Computed values

With DFT (r2SCAN), we obtain for CaNi<sub>2</sub>Ge in P6<sub>3</sub>/mmc, No. 194 a G of 41 GPa and a modulus of elasticity in tension of 105 GPa.